Computed values

Ga2AlAs3 in P3m1, no. 156 (under uniaxial strain of -1% in the [11-20] direction) was studied in PBE, where its calculated lowest direct band-gap energy E_dir equals 0.686 eV. Within PBEsol, LaSb5O12 in R-3m (+1% biaxial strain in the (0001) plane) (remark: doubtful) is found to have a m_e* of 1.37 m0. Within r2SCAN, CoAgAl2 in P4/mmm, no. 123 (under uniaxial strain of +1% in the [001] direction) is found to have a calculated bandgap of 0.00 eV. CaAl2HfO6 in Imm2, no. 44 (at p = 8 GPa) was studied in PBE, where its directionally averaged hole effective mass (harmonic mean) equals 1.171 m0. YSc2Al2N5 in R-3m, no. 166 (ordering with R3m symmetry, 40% of pairs unlike) was studied in PBEsol, where its density ρ equals 4.724 g/cc and its mean nearest-neighbour distance equals 2.172 Å. AuGa2 in Fm-3m was studied in RPBE, where its formation enthalpy equals -0.24 eV per atom. Ag2CoBi in Fm-3m, no. 225 was studied in LDA, where its calculated bandgap equals 0.00 eV. ZnB4Sn in Pmmm (at 4 GPa) was studied in PBEsol, where its density of states within about 0.2 eV of the Fermi energy equals 0.197 states/eV per atom.